When I-42d ZnSnAs2(110) on Fd-3m Ge(110) is calculated with DFT-HSE06 (remark: not checked against measurements), the E_v(ZnSnAs2) - E_v(Ge) is -0.46 eV and the E_c(ZnSnAs2) - E_c(Ge) is -0.51 eV. When P-6m2 NbN(10-10) on Fm-3m Ag(100) is calculated with r2SCAN+rVV10, the interfacial work of separation is 1.79 J m⁻², the shortest nearest-neighbor distance across the interface is 2.27 Å and the contact potential difference V_CPD is 1.39 eV. We ran r2SCAN+rVV10 with dielectric-dependent hybrid r2SCAN band edges on the magnesium silicon arsenide (001)/AlGaAs2(001) [zincblende (100)] heterojunction, lattice match 3 (remark: not checked against measurements) and found that its E_v(MgSiAs2) - E_v(AlGaAs2) is -0.12 eV and its E_c(MgSiAs2) - E_c(AlGaAs2) is 0.00 eV. We ran r2SCAN with HSE06 band edges on the largely disordered cadmium/amorphous hafnium oxide interface, with 4.5 interfacial O atoms per nm² (remark: a learned potential made the glass; doubtful) and found that its p-type barrier height is 3.082 eV. We ran r2SCAN+rVV10 with dielectric-dependent hybrid r2SCAN band edges on the Si3Ge(112) [diamond structure (110)]/copper aluminum diselenide (110) heterojunction (remark: not checked against measurements) and found that its E_v(Si3Ge) - E_v(CuAlSe2) is 1.01 eV and its E_c(Si3Ge) - E_c(CuAlSe2) is -0.75 eV. We ran r2SCAN+rVV10 with HSE06 band edges on Mn5Ge3(0001)/SrZn2P2(0001) (remark: this method failed a lab check: a barrier's change between two metals on one substrate) and found that its n-type barrier height is 1.19 eV and its p-type barrier height is 0.26 eV. We ran r2SCAN+rVV10 with HSE06 band edges on the rhombohedral barium titanate (11-20)/thorium disulfide (011) heterojunction and found that its E_v(BaTiO3) - E_v(ThS2) is -2.22 eV and its E_c(BaTiO3) - E_c(ThS2) is -0.20 eV. When gold(111)/rubidium iodate (11-20) is calculated with r2SCAN+rVV10 with HSE06 band edges (remark: this method failed a lab check: a barrier's change between two metals on one substrate), the n-type barrier height is 1.26 eV and the p-type barrier height is 2.33 eV. When the yttrium dodecaboride/AlGaN2(10-10) interface is calculated with DFT-r2SCAN, the interface energy E_int is 1.98 J m⁻². We ran r2SCAN+rVV10 with HSE06 band edges on scandium trialuminide (111) bonded to potassium bromide (001) (rock salt structure) and found that its n-type barrier height is 2.07 eV. When Bi on BeTe(110) is calculated with r2SCAN with HSE06 band edges (remark: this method failed a lab check: a barrier's change between two contacts on one III–V crystal; this method failed a lab check: a barrier's change between two nitrides or other such compounds on Si or Ge), the n-type barrier height is 1.35 eV and the p-type barrier height is 1.06 eV. We ran DFT-r2SCAN on WSi2(110) film on Si(111) substrate, Pt on the W site at the interface (0.49 × 10¹⁴ atoms per square centimeter) (remark: another sort of site lies lower; an idealized interface; this method failed its lab check) and found that its ΔSBH for electrons (doped − undoped) is -0.01 eV. We ran r2SCAN with HSE06 band edges on the Mg3Fe/amorphous hafnium silicate interface (remark: a learned potential made the glass; doubtful) and found that its p-type barrier height is 5.165 eV. We ran r2SCAN+rVV10 on rhodium(111) bonded to ceria(111) (fluorite structure) and found that its interface distance d_int is 2.05 Å. We ran DFT-r2SCAN on N substituting for Si at the NiSi2(001)/Si(001) interface (1.69 × 10¹⁴ atoms per square centimeter) (remark: another sort of site lies lower; a nearly equal site gives another shift; an idealized interface; this method failed its lab check) and found that its impurity energy at the interface relative to the Si interior is -0.59 eV, its segregation energy from bulk NiSi2 is -1.13 eV, its partition energy in NiSi2 relative to Si is 0.54 eV and its ΔSBH for electrons (doped − undoped) is 0.07 eV. When the largely disordered CaHf/amorphous alumina interface, with 4.5 interfacial O atoms per nm² is calculated with r2SCAN with HSE06 band edges (remark: a learned potential made the glass; doubtful), the p-type barrier height is 5.13 eV. We ran DFT-r2SCAN on the lanthanum tristannide/InGaAs2(110) interface and found that its interface energy E_int is 0.09 J m⁻². When vanadium aluminum carbide (0001)/silver thioarsenate (010) is calculated with r2SCAN+rVV10 with HSE06 band edges (remark: this method failed a lab check: a barrier's change between two metals on one substrate), the n-type barrier height is 0.66 eV and the p-type barrier height is 0.93 eV. When Cu3Sn(001) on top of monoclinic alumina(100) is calculated with r2SCAN+rVV10 (remark: this method failed a lab check: work of separation), the interfacial work of separation is 0.39 J m⁻². When an In0.1875Al0.625Ga0.1875As/AlGaAs (62.5% Al) heterostructure (substrate: GaAs(001)) is calculated with HSE06 with spin–orbit coupling, the E_c(Al0.625Ga0.375As) - E_c(In0.1875Al0.625Ga0.1875As) is 0.057 eV, the E_v(In0.1875Al0.625Ga0.1875As) - E_v(Al0.625Ga0.375As) is 0.066 eV, the computed bandgap of In0.1875Al0.625Ga0.1875As is 1.831 eV and the computed bandgap of Al0.625Ga0.375As is 1.955 eV. When I41/amd Mo2N(001) on Pbam PbZrO3(001) is calculated with r2SCAN+rVV10 with HSE06 band edges (remark: this method failed a lab check: a barrier's change between two metals on one substrate), the n-type barrier height is 0.46 eV and the p-type barrier height is 3.07 eV. When TbHg(110)/AlGaN2(100) [wurtzite (11-20)] is calculated with r2SCAN+rVV10 with HSE06 band edges (remark: this method failed a lab check: a barrier's change between two metals on one substrate; 4f levels left out), the n-type barrier height is 2.08 eV and the p-type barrier height is 2.31 eV. When the GST(0001)/RbLaS2(0001) heterojunction is calculated with r2SCAN+rVV10 with HSE06 band edges, the E_v(Ge2Sb2Te5) - E_v(RbLaS2) is -0.04 eV and the E_c(Ge2Sb2Te5) - E_c(RbLaS2) is -3.13 eV. When Ba3SnO(110) on top of cubic cadmium selenide (110) is calculated with r2SCAN+rVV10, the shortest nearest-neighbor distance across the interface is 2.75 Å and the dipole-induced potential shift at the interface is -3.04 eV. We ran r2SCAN+rVV10 on Pa-3 PdAs2(110) on P63/mmc MnBi(10-10) and found that its interfacial work of separation is 1.46 J m⁻², its shortest nearest-neighbor distance across the interface is 2.55 Å and its contact potential difference V_CPD is 0.42 eV. We ran r2SCAN with HSE06 band edges on the Ca5Si3/silicon(111) interface, with P segregated at the interface (remark: this method failed its lab check) and found that its n-type barrier height is 0.61 eV and its p-type barrier height is 0.51 eV. We ran r2SCAN+rVV10 on platinum manganese (001) on top of PZT 50/50 (110) [perovskite (100)] and found that its shortest nearest-neighbor distance across the interface is 1.99 Å and its dipole-induced potential shift at the interface is 1.65 eV. When the beryllium telluride (110)/copper aluminum diselenide (110) heterojunction is calculated with r2SCAN+rVV10, the E_v(BeTe) - E_v(CuAlSe2) is 0.19 eV. We ran HSE06 with spin–orbit coupling on In0.375Ga0.625As/GaAs0.5625Sb0.4375 on GaAs0.5625Sb0.4375(001) and found that its E_c(GaAs0.5625Sb0.4375) - E_c(In0.375Ga0.625As) is 0.402 eV, its E_v(In0.375Ga0.625As) - E_v(GaAs0.5625Sb0.4375) is -0.315 eV, its computed bandgap of In0.375Ga0.625As is 0.672 eV and its computed bandgap of GaAs0.5625Sb0.4375 is 0.758 eV. We ran DFT-r2SCAN on MoSi2(110) film on Si(001) substrate, Y on the Mo site at the interface (1.12 × 10¹⁴ atoms per square centimeter) (remark: another sort of site lies lower; an idealized interface; this method failed its lab check) and found that its energy of an interstitial in Si away from the interface, relative to the main interface site is 2.85 eV, its energy difference ΔE for Si-site substitution in the first MoSi2 atomic layer, measured from the main interface site is -1.45 eV, its energy difference between the Si-substitutional interface site and the main interface site (former minus latter) is -1.37 eV, its solute energy relative to the main interface site (substituted for Mo, second atomic layer on the MoSi2 side) is 0.00 eV and its energy at the Mo site in bulk MoSi2 relative to the main interface site is 2.50 eV. When barium zirconate (100) on top of Cu2CdSnTe4(001) is calculated with r2SCAN+rVV10, the interfacial work of separation is 0.82 J m⁻², the shortest nearest-neighbor distance across the interface is 1.91 Å and the dipole-induced potential shift at the interface is -0.42 eV. We ran r2SCAN+rVV10 with HSE06 band edges on nickel(111) bonded to gallium oxide (01−12) (corundum structure) and found that its n-type barrier height is 1.53 eV. When Ni on Ga2O3 (β) is measured, the Schottky barrier for electrons is 1.1 eV (2.8e+17 carriers per cm³, n-type, H3PO4 etched, ideality factor 1.05, I-V and C-V).